Calculated properties

tin carbide (P3m1) (+2.4% equibiaxial strain in (0001)) was studied in MACE-MPA-0 (machine-learned potential), where its energy relative to the unstrained cell equals 12.96 meV/atom and its mean in-plane stress, positive in tension equals 4.910 GPa.
BaCaCdTe3 (Cmcm) was studied in PBEsol, where its volume equals 33.1 Å³/atom.
Br3ClCsOV (P1) was studied in rVV10, where its lowest optical phonon at the zone centre (negative if imaginary) equals 54.88 cm⁻¹.
Within vdW-DF-cx, Al2GaIn2P5 (I-4m2) is found to have an electron effective mass of 0.24 m_e.